First-principles data

compound, case, theory, remark, "ε(-1/-2) − E_VBM, 4H-SiC [eV]", "ε(-2/-3) − E_VBM, 4H-SiC [eV]"
Si vacancy with N in place of C beside it near the interface of SiO2 on the polar faces of 4H-SiC, "3.2 Å into the 4H-SiC from interface 1, the Si face, (0001), of 4H-SiC against SiO2", r2SCAN meta-GGA, one site in one model; the same calculation in HSE06 missed its lab check, 1.75, 2.42